| formula | space group | case | functional | result |
|---|---|---|---|---|
| trigonal ZnCd$_3$SeTe$_3$ | #156 | - | DFT-LDA | heat of formation -0.39 eV/atom |
| orthorhombic CuBa$_2$O$_3$ | #71 | -0.8% biaxial strain in the (001) plane | r²SCAN | cell volume per atom 16.9 Å3/atom |
| rhombohedral Rb2KAg3Sb2 | R-3m | (10-10) plane strained biaxially by -2% | r²SCAN | (10$\bar{1}$0) out-of-plane strain 2.605 % |
| monoclinic SbGaS$_2$Se | #8 | - | GGA-PBEsol | heat of formation -0.33 eV/atom |
| monoclinic RuCo$_2$Ti$_3$Si$_3$ | #8 | - | PET-OMat-S (machine-learned potential) | VRH shear modulus G 32.87 GPa; Hill Young's modulus E$_H$ 91.62 GPa; ν$_{VRH}$ 0.394; longitudinal acoustic velocity (polycrystalline average) 5.878 km s⁻¹; polycrystalline transverse sound velocity 2.463 km s⁻¹; Debye temperature (elastic) 334.7 K |
| orthorhombic VOF$_2$ | #44 | spins parallel | LDA+U | calculated electronic band gap 1.47 eV |
| tetragonal Ag$_2$Co$_4$TaTi | #115 | - | MACE-MPA-0 (machine-learned potential) | elastic stiffness c44 76.00 GPa; ν$_{VRH}$ 0.357 |
| orthorhombic Hg$_2$CdTe$_3$ | #36 | - | PET-MAD-S 1.6+D3(BJ) (machine-learned potential) | cell volume per atom 34.8 Å3/atom |